DFT results

Compound & Space group & Functional & Result \\
\hline
monoclinic Y$_2$Br$_2$Cl & C2/m & r2SCAN + spin-orbit coupling & band gap E$_g$ including spin-orbit coupling (r2SCAN) 0.87 eV \\
CaLaNi4 & F-43m & r²SCAN & interband ε$_2$ at 0.5 eV 36; interband ε$_2$ at 0.75 eV 43; interband ε$_2$ at 1 eV 68; interband ε$_2$ at 1.25 eV 42; interband ε$_2$ at 1.5 eV 29; interband ε$_2$ at 2 eV 18 \\
Ge2AsTe6 & C2/c & r2SCAN+rVV10 & number of electrons in occupied 4p states per As atom 3.1; centre of gravity of the occupied As 4p states with respect to the Fermi energy -4.02 eV; number of electrons in occupied 5s states per Te atom 1.9; centre of gravity of the occupied Te 5s states with respect to the Fermi energy -11.19 eV; number of electrons in occupied 5p states per Te atom 4.0; centre of gravity of the occupied Te 5p states with respect to the Fermi energy -2.86 eV \\
orthorhombic ordered SrMg$_{2.5}$Zn$_{2.5}$ & Pmmm & r²SCAN & volume-normalised absorption cross-section of a small spherical particle in water over 400–700 nm 16 μm²/μm³; volume-normalised absorption cross-section of a small spherical particle in water over 700–1350 nm 4.5 μm²/μm³ \\